DFT results

At the PBEsol level, a Ni-on-In substitution in InAs (neutral, 3 unpaired electrons) (remark: from a small supercell, whose images affect the defect strongly; the host's gap nearly or wholly closes in this functional; sensitive to a small gap between the defect's levels) shows a k_stretch(Ni–As) for the nearest As of 4.9 eV/Å² and a Ni–As stretching force constant for the 2nd to 4th nearest As atoms of 4.5 eV/Å².